compound; symmetry; case; functional; hole mass (harmonic mean over directions) [m_e]; energy relative to the unstrained cell [meV/atom]; mean in-plane stress, positive in tension [GPa]
BiOBr; Pnma; +2.25% biaxial strain in the (001) plane, other dimensions held; GGA-PBEsol; 1.090; 6.316; 1.917